Calculations on a bilayer of WSSe (Se-W-S from the bottom) on WSSe (S-W-Se from the bottom) in AbA CbC stacking (site order: bottom to top, uppercase = anion) with r²SCAN+rVV10 (remark: not checked against measurements) yield an energy relative to AbA BaB stacking of 25.74 meV per unit cell, an interlayer spacing between the facing atomic planes of 3.442 Å, an interlayer shear mode of rigid layers of 9.1 cm-1 and an interlayer breathing mode of rigid layers of 24.4 cm-1.

With DFT (PBEsol), we obtain for Ti vacancy in TiSi in Pnma (remark: the same calculation in r2SCAN missed its lab check on diffusion in compounds) an effective formation energy (stoichiometric crystal at 300 °C) of 2.38 eV.

Calculations on 3-atom Co cluster on H-passivated Si(110) with one H per surface Si atom (minimum-energy geometry found, adsorbate–surface reaction allowed) with r²SCAN+rVV10 (remark: this method missed its lab check; it reacts with the surface, and a lower structure may well be missing) yield a binding energy per atom against isolated adatoms (positive if bound) of 0.60 eV and a binding energy per atom against free atoms (positive if bound) of 3.55 eV.

Calculations on N on O's site next to Si on Hf's site in monoclinic HfO2 in P21/c (charge +3, on the O site with 3 Hf at 2.04 to 2.14 Å) with r2SCAN meta-GGA yield a Bader charge of O (mean over 2 atoms 3.4 Å from the defect's centre) of -1.32 e, a Bader charge of Hf (one atom 3.5 Å from the defect's centre) of 2.63 e, a Bader charge of O (one atom 3.5 Å from the defect's centre) of -1.36 e, a Bader charge of O (one atom 4.1 Å from the defect's centre) of -1.30 e and a Bader charge of O (one atom 5.4 Å from the defect's centre) of -1.32 e.

With r2SCAN meta-GGA, we obtain for a vacancy of O in bixbyite In2O3 in Ia-3 (in its lowest form at each charge) (remark: not checked against measurements) a relaxation volume (charge +1, Fermi level at the valence band top) of 4.5 Å³ and a relaxation volume (charge +1, Fermi level at the conduction band bottom) of 9.9 Å³.

With rev-vdW-DF2//r²SCAN+rVV10, we obtain for the reaction CuCl* + PMe3(g) → CuCl(PMe3)* at the added Cu atom (originally bonded to 3 Cu) on Cu(111) slab with an adatom (lateral cell area of 1.37 nm²) (remark: not checked against measurements) a reaction energy of the ligand's uptake of -1.69 eV.

With r2SCAN meta-GGA, we obtain for an O atom (bonded to 2 In and 2 Zn; 3.87 Å from the defect) at an O vacancy holding one H (charge +1; as H on metal; the missing O was bonded to 3 In and 1 Zn; nearest metals Zn at 1.9 Å, In at 2.2 Å, In at 2.3 Å, In at 2.7 Å and Zn at 3.6 Å) in a-InGaZnO (In:Ga:Zn = 1:1:2) (remark: such values missed their lab check; a learned potential made the glass; includes a lasting rearrangement of the glass) a quadrupole coupling C_Q of ¹⁷O of 1.93 MHz and a field-gradient asymmetry η of 0.85.

With r²SCAN+rVV10, we obtain for a polar o-phase (Pca21) HfO2 (001) film with 6 layers of metal ions and vacuum on both sides (polar axis c, 1×2 cell, with 2 × (OH⁻ added on the positive face and H⁺ added on the negative face), doped with 1 La for Hf and 1 F for O per 52 Å² cell, dopants in the outermost cation layer at the polarization's positive face) (remark: not checked against measurements; sensitive to the arrangement of H; the k-mesh can miss a band edge) an ionisation energy (polarization's positive face) of 6.83 eV, an ionisation energy (polarization's negative face) of 5.71 eV, an electron affinity (polarization's positive face) of 2.77 eV, an electron affinity (polarization's negative face) of 1.65 eV and a calculated band gap (counting any surface states) of 4.06 eV.